Mo [Im3̄m], freestanding nanowire (growth direction [111], diameter 0.86 nm), 10 atoms per repeat, 300 K, current along the wire; r²SCAN (remark: not checked against measurements; magnetic here, unlike the bulk, perhaps spuriously; functionals differ widely on its moments; another spin state competes; the k-mesh may miscount a channel); ballistic Landauer conductance 9.66 G₀; ballistic conductance per unit area 1.30 ×10¹⁵ S/m²; area-normalized ballistic conductance relative to bulk 1.08; bulk-normalized conductivity (CRTA, same τ as bulk) 0.686; relative contribution of the majority spin channel to the total ballistic conductance 49 %
Al [Fm3̄m], freestanding nanowire (growth direction [100], diameter 1.03 nm), 21 atoms per repeat, 300 K, current along the wire; PBEsol on rescaled r2SCAN geometries (remark: not checked against measurements); ballistic Landauer conductance 15.8 G₀; ballistic conductance per unit area 1.45 ×10¹⁵ S/m²; area-normalized ballistic conductance relative to bulk 0.936; bulk-normalized conductivity (CRTA, same τ as bulk) 0.711
RuAl [Pm3̄m], freestanding nanowire (growth direction [100], diameter 0.82 nm), 12 atoms per repeat, as Al6Ru6, 300 K, current along the wire; RPBE on rescaled r2SCAN geometries (remark: not checked against measurements; functionals differ widely on its moments); ballistic conductance at E − EF = -0.2 eV 9.48 G₀; ballistic conductance at E − EF = -0.1 eV 8.86 G₀; ballistic conductance at E − EF = +0.1 eV 8.21 G₀; ballistic conductance at E − EF = +0.2 eV 8.17 G₀
Ru [P6₃/mmc], freestanding nanowire (growth direction [21̄1̄0], diameter 0.62 nm), 6 atoms per repeat, 300 K, current along the wire; r²SCAN (remark: not checked against measurements; magnetic here, unlike the bulk, perhaps spuriously; functionals differ widely on its moments); ballistic Landauer conductance 3.91 G₀; ballistic conductance per unit area 1.01 ×10¹⁵ S/m²; area-normalized ballistic conductance relative to bulk 0.693; bulk-normalized conductivity (CRTA, same τ as bulk) 0.359; relative contribution of the majority spin channel to the total ballistic conductance 37 %